When the (001) surface of ZrTa2Si6 (space group C222, orthorhombic) (20.1 Å thick) is calculated with r2SCAN, the D(E) averaged from about 0.2 eV below to about 0.2 eV above EF is 0.347 states/eV per atom.
When the (111) surface of gold (9.5 Å thick) is calculated with PBE+D4 (remark: doubtful: it includes the strain energy of another functional's geometry), the surface energy γ is 1.34 J/m². In the lab, Au (Fm-3m) shows a mean surface energy of 1.35 J/m² (solid-vapor).